Within r2SCAN+rVV10, the (001) surface of C4H14CdCl4N2 [P21/c] (ending in HCl over H) is found to have a direction-averaged surface stress (tensile positive) of 0.0 N/m.
The (001) surface of CaNi2Ge2 [I4/mmm] (ending in half a plane of Ca over Ge) was studied in r2SCAN meta-GGA, where its direction-averaged surface stress (tensile positive) equals 0.1 N/m.
Bi2AuAgBa (100) [P21/m] (top layer Bi, then AgBi) was studied in r2SCAN+rVV10, where its direction-averaged surface stress (tensile positive) equals 1.7 N/m.
Within r2SCAN+rVV10, the (010) facet of ZrCl4 (zirconium tetrachloride) [P2/c] (top layer 2 Cl, then Zr) is found to have a direction-averaged surface stress (tensile positive) of 0.0 N/m.
Within r2SCAN meta-GGA, YB (100) [Pnma] (top layer Y, then Y and 2 B) is found to have a direction-averaged surface stress (tensile positive) of 0.4 N/m.
The (101) surface of Nb4NiSi [P4/mcc] (ending in 2 Nb over NiSi) was studied in r2SCAN meta-GGA, where its direction-averaged surface stress (tensile positive) equals 2.3 N/m.
Within r2SCAN meta-GGA, the (010) surface of CaAu4Si2 [Cmmm] (ending in 2 Au over Si) is found to have a direction-averaged surface stress (tensile positive) of -1.8 N/m.
Within r2SCAN meta-GGA, Ti7Ga2O6 (010) [C2/m] (top layer Ti7Ga2O6, then Ti7Ga2O6) is found to have a direction-averaged surface stress (tensile positive) of 1.2 N/m.